| formula | space group | system | method | remark | result |
|---|---|---|---|---|---|
| non-crystalline ZrO2 | - | reaction Zr-O + HBr → Zr-Br + H-O of one molecule with one Zr-O bond, lowest among the bonds of this kind examined | PBE0-D3(BJ) on r2SCAN+rVV10 geometries | the same calculation in r2SCAN+rVV10 missed its lab check on reaction energies; a learned potential made the glass; the search is unsure in glasses with a metal; the attacked bond doesn't fully break | reaction energy ΔE referenced to the isolated molecule and the bare glass, negative if favorable -0.74 eV |
| [WO3(C6H5O3)(OH)]2- (solvent: water) | - | distorted octahedral, singlet, ligand bound by 1 carbonyl O and 1 phenolic O; ligand, in any protonation state: maltolate | B3LYP-D4/C-PCM with no outer waters | - | r(O–H) for the most positive H 0.967 Å; E_ZPE 323.3 kJ mol⁻¹; co-ordination number of the tungsten centre 6 |
| dissociative step AlH → Al + H with all species adsorbed on Al/Ru-terminated RuAl(110) | - | - | harmonic transition-state theory on optB88-vdW//rev-vdW-DF2 | the same calculation in rev-vdW-DF2 missed its lab check on barriers | common logarithm of the rate constant of the back reaction in s⁻¹ per site, at 300 °C and unit coverages 11.4 |
| amorphous indium gallium zinc oxide with an atomic ratio of In:Ga:Zn = 1:1:4 | - | Zn atom (bonded to 5 O; 3.67 Å from the defect) at an O vacancy (charge 0; the missing O was bonded to 1 Ga and 2 Zn; nearest metals Ga at 1.5 Å, Zn at 1.7 Å, Zn at 2.2 Å, Zn at 3.1 Å and Zn at 3.2 Å) | DFT-r2SCAN | such values missed their lab check; a learned potential made the glass | nuclear quadrupole coupling constant C_Q of ⁶⁷Zn -21.1 MHz; η (EFG) 0.67 |
| amorphous indium gallium zinc oxide with an atomic ratio of In:Ga:Zn = 1:1:2 | - | Zn atom (bonded to 4 O; 3.30 Å from the defect) at an O vacancy with one H 4.3 Å away (charge -1; as H on metal; the missing O was bonded to 2 In and 2 Zn; the metals nearest to the vacant site are In at 1.7 Å, Zn at 1.9 Å, Zn at 2.0 Å, Zn at 2.6 Å and Zn at 3.3 Å) | DFT-r2SCAN | such values missed their lab check; a learned potential made the glass; it may ionize in a larger cell; metals trap two of the electrons, and in HSE06 such forms are almost never as stable as charge +1; includes a lasting rearrangement of the glass | nuclear quadrupole coupling constant C_Q of ⁶⁷Zn -9.1 MHz; η (EFG) 0.47 |
| copper (Cu) | Fm-3m | ordered alloy with W on 1 of 16 Cu sites, Cu15W (neutral, Im-3m), loaded in tension along [110] with the transverse and shear stresses relaxed | DFT-r2SCAN | - | transverse strain perpendicular to the loading direction and to [001] at 1% tensile strain 0.2 %; transverse strain perpendicular to the loading direction and to [001] at 2.5% tensile strain 0.5 %; transverse strain perpendicular to the loading direction and to [001] at 5% tensile strain 1.2 %; transverse strain perpendicular to the loading direction and to [001] at 6.2% tensile strain 1.7 %; transverse strain perpendicular to the loading direction and to [001] at 6.9% tensile strain 2.0 %; transverse strain perpendicular to the loading direction and to [001] at 7.5% tensile strain 2.3 % |
| zircon-type hafnium(IV) silicate | - | interstitial Ar atom (Ar_i), each chemical potential set to the energy per atom of the pure element | DFT-HSE06 | a lower state may be missing; not checked against measurements | formation energy with the Fermi level at midgap 8.08 eV; stable charge state q at midgap E_F 0.00 e; formation energy in the 0 charge state with the Fermi level at the valence band maximum 8.08 eV; formation energy in the -2 charge state with the Fermi level at the valence band maximum 19.98 eV |
| amorphous In-Zn oxide (In:Zn = 1:3) | - | Zn atom (bonded to 4 O; 3.38 Å from the defect) at an O vacancy holding one H (charge -1; as H on metal; the missing O was bonded to 2 In and 1 Zn; nearest metals Zn at 1.9 Å, In at 2.1 Å, In at 2.2 Å, Zn at 2.6 Å and Zn at 2.9 Å) | LAK on r2SCAN geometries | such values missed their lab check; a learned potential made the glass; it may ionize in a larger cell; metals trap two of the electrons, and in HSE06 such forms are almost never as stable as charge +1 | nuclear quadrupole coupling constant C_Q of ⁶⁷Zn 49.4 MHz |
| hfac (hexafluoroacetylacetonate) H-loss step Ir(hfac)(CO)2* → Ir(CF3C(O)CC(CF3)O)(CO)2* + H* on Ir(111) precovered with 5.0 O per nm² | - | 1.61 nm² cell, hfac: hexafluoroacetylacetonate | harmonic transition-state theory on RPBE//rev-vdW-DF2 | the barrier may be far too high, as the path may not begin at the reactant's lowest pose; may be too fast, as any rise to the separated fragments isn't counted | log10 k_f(200 °C) in s⁻¹ -7.6; log10 k_f(300 °C) in s⁻¹ -4.0; log10 k_f(400 °C) in s⁻¹ -1.5; log₁₀ of the reaction probability per gas-surface collision at 300 °C, without blocking by the layer -21.9 |
| hydroxylated m-HfO2(001) (7.6 bridging OH nm⁻²) | - | reaction O-H* + SiH(NMe2)3 → O-SiH(NMe2)2* + HNMe2 (first ligand exchange), computational cell spanning 1.06 nm^2 | r2SCAN+rVV10 | so low a frequency is only rough | transition-state ν_imag (lower bound) 76 cm⁻¹ |
| α-PbO2-type TiO2 supercell of 16 formula units with 3 Ti replaced by P and another 1 by Li | - | most stable arrangement identified, cell fully relaxed at 0 GPa | r2SCAN+rVV10 | this method missed its lab check; the rutile cell can't hold a distortion that may lower it; the α-PbO2-type cell is partly reconstructed; these methods wrongly put other TiO2 phases below rutile; the α-PbO2-type cell's phonons weren't tested | energy relative to rutile -31.1 meV per formula unit |
| ZrSiO4 | I41/amd | N on O's site, net spin 1 μB at charge +2 and 0 μB at charge +1, in a metastable form at charge +1 | DFT-HSE06 | one charge is never the lowest (negative U); the same atoms are lower as another defect; such barriers missed their lab check, and real ones can be far lower | classical hole-capture energy barrier from the crossing of the configuration-coordinate curves, initial charge +1 0.02 eV; Marcus activation energy for hole capture by the defect in charge state +1 0.01 eV |
| cubic diamond (carbon) | - | substitutional Ag impurity (AgC), charge 0, spin 3/2, about Td symmetry, nucleus: C with 3 C at 1.49 Å and 1 Ag at 1.90 Å, 1.9 Å from the atom with the most spin, mean of 4 alike | DD-PBE0 on HSE06 geometries | - | isotropic HFCC for ¹³C 16.9 MHz; b(¹³C) (where A∥ = a + 2b) 16.6 MHz; spin density integrated over the atom's Voronoi cell 0.406 electrons |
| vacuum-separated Hf0.5Zr0.5O2 (001) slab containing 6 cation planes and constructed from the non-centrosymmetric orthorhombic structure (space group Pca2_1) | - | P ∥ c, Hf/Zr layer-ordered, 1×2 supercell, passivated by 2 OH⁻ on the +P face and 2 H⁺ on the −P face, 1 Mg_Hf + 1 V_O per 53 Å², dopants in the top cation layer of the −P face | one-shot HSE06 on r2SCAN+rVV10 orbitals and geometries | not checked against measurements; includes a lasting rearrangement of the host; sensitive to the arrangement of H; the k-mesh can miss a band edge | ionization potential (IP) on the positive-polarization side 7.43 eV; ionization energy of the negative polar surface 6.43 eV; EA of the positively polarized surface 2.19 eV; electron affinity (negative polarization face) 1.19 eV; theoretical band gap (counting any surface states) 5.24 eV |
| reaction MoH2(EtCp)2* → MoH2(EtCp)* + (EtCp)* on Mo(110) precovered with 9.1 CO per nm² | - | periodic surface cell of 1.75 square nanometres | harmonic transition-state theory on RPBE//rev-vdW-DF2 | an adsorbate's ring lies on the surface, and has nearly left its metal; an adsorbed state may be short-lived; the barrier may be far too high, as the path may not begin at the reactant's lowest pose; the barrier may be far too high, as the top wasn't joined to the reactant; no saddle, as the path falls straight to the products; may be too fast, as any rise to the separated fragments isn't counted; the reactant is unbound in this method, so this means little | log10 k_f(200 °C) in s⁻¹ 2.2; log10 k_f(300 °C) in s⁻¹ 4.0; log10 k_f(400 °C) in s⁻¹ 5.2 |
| initially bare cubic TaN(100), then modified (added Cl: 2.6 per nm²) | - | recoil ejection of Cl from the surface, topmost Cl, bonded to 1 surface Ta atom, initial velocity along the outward normal, 0.77 nm² supercell, T = 0 K | DFT-r2SCAN | not checked against measurements | unrelaxed removal energy of neutral Cl (all atoms fixed) 4.61 eV |